We ran DD-RSH-CAM on oxygen at an interstitial site (O_{i}) in Al3InP4 (P-43m, cubic) (ordered alloy) (remark: this charge state isn't settled) and found that its d_min(O–P), q = +2 is 1.65 Å, its d_min(O–P), q = 0 is 1.58 Å and its d_min(O–Al), q = -2 is 1.86 Å.